PBEsol on HSE06 bands with spin–orbit coupling run on HfPbO3 (R3m, No. 160) finished: mean mobility of electrons over crystal directions at 300 K = 72.60 cm²/(V s), in-plane (basal) electron mobility at 300 K = 72.00 cm²/(V s), electron mobility along the c axis at 300 K = 73.82 cm²/(V s)